Calculated properties

crystal & symmetry & system & functional & result \\
\hline
Hf$_{3}$SiO$_{8}$(1 1 0) surface & #215 & HfSiO$_{4}$ termination above 2 O and, on the other side, 2 O termination above 2 Hf & r2SCAN & averaged surface energy E$_{surf}$ 1.72 J/m2; position of filled surface states above the valence band edge 0.89 eV; mean tensile surface stress averaged over in-plane directions 0.4 N/m \\
Al$_{2}$SbP(1 0 1) surface & #122 & a half layer of Sb termination above Al & r2SCAN+rVV10 & averaged surface energy E$_{surf}$ 1.23 J/m2; position of filled surface states above the valence band edge 0.55 eV; bulk CBM minus lowest unoccupied surface-state energy 0.50 eV; mean tensile surface stress averaged over in-plane directions 1.3 N/m \\